* Ga3Al2Sb2As3 (space group R3m, No. 160): LDA heat of formation -0.24 eV/atom
* Sc2YAl2N5 (scandium yttrium aluminum nitride) (space group R-3m, No. 166): PBEsol heat of formation -1.63 eV/atom
* Pt2SiGe (space group Pmc21, No. 26): WC (remark: doubtful: it includes the strain energy of another functional's geometry) heat of formation -0.58 eV/atom
* Gd2CO5 (space group Cmcm, No. 63): PBE+U heat of formation -3.20 eV/atom
* CaYPS (space group P4/mmm, No. 123): PBEsol heat of formation -1.90 eV/atom
* LiBSiS4 (space group I-4, No. 82): LDA (remark: doubtful: it includes the strain energy of another functional's geometry) heat of formation -0.85 eV/atom
* fluorite zirconium(IV) oxide: PBEsol heat of formation -3.52 eV/atom; vs observed: ZrO2 (phase not stated): formation enthalpy -1097 kJ/mol (298 K)
* zinc germanium dinitride (space group P-6m2, No. 187): r²SCAN (remark: doubtful: it includes the strain energy of another functional's geometry) heat of formation 0.69 eV/atom
* CdZnIn4O8 (cadmium zinc indium oxide) (space group F-43m, No. 216): MS2 (remark: doubtful: it includes the strain energy of another functional's geometry) heat of formation -1.51 eV/atom
* CdZn3O4 (space group P3m1): PBEsol+D3 (remark: doubtful: it includes the strain energy of another functional's geometry) heat of formation -1.33 eV/atom
* Zn2GaAl3O8 (zinc gallium aluminum oxide) (space group R-3m, No. 166): PBEsol heat of formation -2.52 eV/atom
* InSb3Se2Te4, isolated sheet: PBE heat of formation -0.22 eV/atom